Simulation summary

Compound & Symmetry & Method & N(E$_{F}$) [per eV per atom] \\
\hline
Cu$_{6}$SrP$_{2}$ & #123 & r²SCAN & 0.25 \\